Simulation summary

With r2SCAN, we obtain for cubic boron arsenide a band gap temperature coefficient near 300 K at fixed lattice (r2SCAN phonons) of -0.176 meV/K.